MnTa2NbS8 (space group Pmm2) by r2SCAN+rVV10 => magnetic moment 0.00 Bohr magnetons per atom
Rb$_2$Mg$_3$ScF$_{12}$ (space group R-3m, No. 166) by r2SCAN => magnetic moment 0.06 Bohr magnetons per atom
Rb$_2$OsF$_6$ (space group I4/mmm, No. 139) by r2SCAN => magnetic moment 0.00 Bohr magnetons per atom
NpOF$_3$ (space group C2/m, No. 12) by r2SCAN+rVV10 => magnetic moment 0.40 Bohr magnetons per atom
Cs$_2$RbMnCl$_6$ (space group I4/mmm, No. 139) by r2SCAN+U+rVV10 => magnetic moment 0.40 Bohr magnetons per atom
NbV$_2$Ga$_2$ (space group C2/m, No. 12) by r2SCAN => magnetic moment 0.00 Bohr magnetons per atom
Sr$_2$LaPtO$_6$ (space group Fm-3m, No. 225) by r2SCAN => magnetic moment 0.10 Bohr magnetons per atom
NiTe$_2$O$_5$ (space group Pnma, No. 62) by r2SCAN+U => magnetic moment 0.00 Bohr magnetons per atom
BaMgMnS$_3$ (space group Cmcm, No. 63) by r2SCAN => magnetic moment 0.00 Bohr magnetons per atom
Mn5Ga6 (space group C2/m) by r2SCAN => magnetic moment 0.00 Bohr magnetons per atom
CuPd$_2$F$_6$ (space group C2/c, No. 15) by r2SCAN+U+rVV10 => magnetic moment 0.00 Bohr magnetons per atom
La$_4$Pt$_6$O$_{19}$ (space group I23, No. 197) by r2SCAN => magnetic moment 0.07 Bohr magnetons per atom